Within GGA-PBEsol, a H interstitial in zinc-blende BN (net charge +1 e) (remark: from a small supercell, whose images affect the defect strongly) is found to have a nearest-neighbor H–N distance of 1.04 Å, a nearest-neighbor H–B distance of 1.40 Å, a 2nd shortest H-N interatomic distance around H of 1.65 Å and an interatomic distance r(H–B) to the 2nd through 3rd closest B atoms of 1.84 Å.
A H interstitial in InN (net charge +1 e) was studied in HSE (remark: from a small supercell, whose images affect the defect strongly), where its nearest-neighbor H–N distance equals 1.03 Å, its interatomic separation r(H-In) for the 3 In atoms closest to H equals 2.27 Å and its interatomic distance r(H–N) to the 2nd through 3rd closest N atoms equals 2.63 Å.